Simulation summary

* WMo3S8 (space group Pmm2), -2% biaxial strain in the (010) plane: MACE-MPA-0+D3(BJ) (machine-learned potential) average volume per atom 17.3 Å³/atom
* CoIrNi2Si4 (space group Pm, #6): MACE-MPA-0 (machine-learned potential) average volume per atom 12.7 Å³/atom
* ordered K0.5Na0.5HS (space group Pm, #6), biaxial ε∥ = -1%, (001) plane: PET-OMat-S (machine-learned potential) average volume per atom 21.3 Å³/atom
* LiInO2 (space group P63/mmc): PBE average volume per atom 13.9 Å³/atom
* Ge4SSe3 (space group Pmm2): rev-vdW-DF2 average volume per atom 22.5 Å³/atom
* TlAlSSe (space group R3m), +2.25% biaxial strain in the (0001) plane: PET-OMat-S (machine-learned potential) average volume per atom 23.5 Å³/atom
* YHfNO2 (space group Pmma, #51): r2SCAN average volume per atom 13.5 Å³/atom
* MgCdZn2O4 (space group Amm2): PBEsol average volume per atom 13.5 Å³/atom